First-principles data

Compound; Case; Method; Remark; Result
α-cristobalite SiO2(101) with 4.9 single silanols per nm²; "C atom (in a molecule with no bond to the surface; bonded to 3 H and Si; one of 3 alike) of intact adsorbed SiMe3(OEt), coverage 0.61 per nm²"; HSE06 ΔSCF on r2SCAN+rVV10 geometries; not checked against measurements; core-level C 1s binding-energy shift (relative to C bonded to 3 H and Si in gaseous SiMe3(OEt)) -0.11 eV
clean (100) surface of silicon with p(2×2) ordering of buckled dimers; "C atom (bonded to H and 2 C; one of 4 alike) of intact adsorbed MgCp2, coverage 0.85 per nm²"; HSE06 ΔSCF on r2SCAN+rVV10 geometries; "not checked against measurements; partly dissociated, with a bond stretched by over 18%; less sure, as electrons probably drifted into a level that the hole pulls down"; shift in carbon 1s binding energy from that of carbon bonded to H, 2 C and Mg in gaseous bis(cyclopentadienyl)magnesium -0.56 eV
O(2×1)/Mo(110) with threefold-hollow adsorption at θ_O = 0.5; C atom (bonded to 2 H, C and I) of intact adsorbed EtI, coverage 0.89 per nm²; r2SCAN ΔSCF on r2SCAN+rVV10 geometries; not checked against measurements; "core-level C 1s binding-energy shift (relative to C bonded to 2 H, C and I in gaseous EtI, after adding the adsorbate-free surface's work function) -1.91 eV; initial-state part of the C 1s shift (relative to C bonded to 2 H, C and I in gaseous EtI, after adding the adsorbate-free surface's work function) 1.12 eV; final-state (screening) part of the C 1s shift (relative to C bonded to 2 H, C and I in gaseous EtI, after adding the adsorbate-free surface's work function) -3.03 eV"
amorphous Si3N4 slab terminated by NH2 (4.3 nm⁻²) and NH (4.3 nm⁻²); "C atom (in C5HF6O2, which has no bond to the surface; bonded to H and 2 C) of reacted hexafluoroacetylacetone (enol) (split into C5HF6O2 (with no bond to the surface) and H (on N)), coverage 0.86 per nm²"; HSE06 ΔSCF on r2SCAN+rVV10 geometries; "not checked against measurements; one small patch, and a learned potential made the glass; the surface is metastable, as it has a lower form; other products may be lower"; chemical shift ΔEb of the C 1s binding energy relative to the C site bonded to H and 2 C in gas-phase hfacH -3.43 eV
bare Ru(0001); "C atom (bonded to 3 H and N; one of 2 alike) of intact adsorbed 1,3-dimethylimidazol-2-ylidene, coverage 0.99 per nm²"; RPBE ΔSCF on r2SCAN+rVV10 geometries; not checked against measurements; core-level C 1s binding-energy shift (relative to C bonded to 3 H and N in gaseous IMe, after adding the adsorbate-free surface's work function) -0.88 eV
hydroxylated α-Al2O3(0001) surface with 15.3 bridging OH groups per nm²; "C atom (in C5H5Ru; bonded to H, 2 C and Ru; one of 5 alike) of the adsorbed product of the step O-H* + RuCp2 → O-Ru(C5H5)* + CpH, coverage 0.73 per nm²"; PBEsol ΔSCF on r2SCAN+rVV10 geometries; "not checked against measurements; the product may have lower forms"; core-level C 1s binding-energy shift (relative to C bonded to H, 2 C and Ru in gaseous RuCp2) -1.53 eV
uncovered (111) face of CoSi2 with a terminal silicon–cobalt–silicon trilayer; "C atom (bonded to 3 H and Si; one of 3 alike) of intact adsorbed SiMe3(NMe2), coverage 0.91 per nm²"; RPBE ΔSCF on r2SCAN+rVV10 geometries; "not checked against measurements; the hole is probably overscreened in this small cell"; C 1s core-level shift vs. C bound to 3 H and Si in gas-phase DMATMS after adding the work function of the adsorbate-free surface -0.20 eV
hydroxylated monoclinic HfO2(-111), with 2.3 terminal OH and 2.3 bridging OH per nm²; "C atom (in C4H13HfN2; bonded to 3 H and N; one of 4 alike) of the adsorbed product of the step O-Hf(NMe2)3* → O-HfH(NMe2)2* + MeN=CH2 (earlier: Hf(NMe2)4 binds at O-H and loses NMe2 as HNMe2), coverage 0.76 per nm²"; PBEsol ΔSCF on r2SCAN+rVV10 geometries; "not checked against measurements; the product may have lower forms"; C 1s binding energy minus that of C bonded to 3 H and one N in Hf(NMe2)4 gas -0.34 eV
p(2×2)-O/Ir(111) (0.25 ML, fcc hollow); "C atom (in CO; bonded to O, and to O and Ir of the surface) of reacted dicobalt hexacarbonyl tert-butylacetylene (split into C10H10Co2O4 (on Ir), CO (on Ir and O) and CO2 (with O from the slab, with no bond to the surface)), coverage 0.98 per nm²"; RPBE ΔSCF on r2SCAN+rVV10 geometries; "not checked against measurements; other products may be lower"; core-level C 1s binding-energy shift (relative to C bonded to O and Co in gaseous CCTBA, after adding the adsorbate-free surface's work function) -1.47 eV
clean TiN(100); "C atom (bonded to 2 H and 2 C; one of 2 alike) of intact adsorbed trimethyl(pyrrolidino)silane, coverage 0.86 per nm²"; RPBE ΔSCF on r2SCAN+rVV10 geometries; "not checked against measurements; the hole is probably overscreened in this small cell"; core-level C 1s binding-energy shift (relative to C bonded to 2 H and 2 C in gaseous SiMe3(NC4H8), after adding the adsorbate-free surface's work function) -1.31 eV
bare W(110) surface; "C atom (bonded to H, N and C, and to W of the surface; one of 2 alike) of intact adsorbed 1,3-dimethylimidazol-2-ylidene, coverage 0.88 per nm²"; RPBE ΔSCF on r2SCAN+rVV10 geometries; not checked against measurements; core-level C 1s binding-energy shift (relative to C bonded to H, C and N in gaseous IMe, after adding the adsorbate-free surface's work function) -0.86 eV
hydroxylated monoclinic ZrO2(-111), with 4.5 bridging OH per nm²; C atom (bonded to O and 2 C, and to O of the surface) of intact adsorbed acetylacetone (enol), coverage 0.75 per nm²; HSE06 ΔSCF on r2SCAN+rVV10 geometries; "not checked against measurements; at best metastable, as a reacted form is lower; a bond of the surface opens"; C 1s core-level binding energy shift ΔEB referenced to C bonded to O and 2 C in the free Hacac molecule (1.25, 1.43 and 1.50 Å from its heavy neighbors) -0.01 eV
clean NiSi(010) (Pnma setting, b the shortest axis); C atom (bonded to 2 O and C, and to Si of the surface) of intact adsorbed CF3COOH, coverage 0.89 per nm²; r2SCAN ΔSCF on r2SCAN+rVV10 geometries; "not checked against measurements; the thin slab distorts; the surface is metastable, as it has a lower form; at best metastable, as a reacted form is lower"; "C 1s core-level shift relative to C bonded to 2 O and one C in gas-phase CF3COOH after adding the work function of the adsorbate-free surface -4.38 eV; initial-state part of the C 1s XPS chemical shift relative to carbon with 2 O and one C as bonded neighbors in CF3COOH vapor (work function of the surface before adsorption added) -0.75 eV; screening contribution to the C 1s binding energy shift with respect to C bound to 2 O and C in gaseous CF3COOH (adsorbate-free surface work function added) -3.63 eV"